Computed values

fluorinated α-Al₂O₃ (0001) surface with an F coverage of 15.3 nm⁻², reaction Al(NMe2)* + F* + HNMe2(g) → Al(NMe2)2* + HF(g) at a top Al atom (originally bonded to 3 O and 3 F), 1.37 nm² supercell
functional: HSE06-D3(BJ)//r²SCAN+rVV10
remark: not checked against measurements; a state may be metastable
reaction energy of the ligand's uptake: 2.62 eV

a-HfO₂ surface, F surface density 6.7 nm⁻², reaction Hf* + F* + Si(CH3)3(OCH3)(g) → Hf(OCH3)* + SiF(CH3)3(g) at a top Hf atom (originally bonded to 5 F and 1 O), 1.19 nm² supercell
functional: RPBE//r²SCAN+rVV10
remark: not checked against measurements; one patch of a glass that a learned potential made; the surface is metastable, as it has a lower form
reaction energy of the ligand's uptake: -0.31 eV

AlF₃ in amorphous form, reaction Al(CH3)2* + F* + Al(CH3)3(g) → Al(CH3)3* + AlF(CH3)2(g) at a top Al atom (originally bonded to 5 F), 1.39 nm² supercell
functional: RPBE//r²SCAN+rVV10
remark: not checked against measurements; a state may be metastable; one site of one small amorphous model
reaction energy of the ligand's uptake: 0.92 eV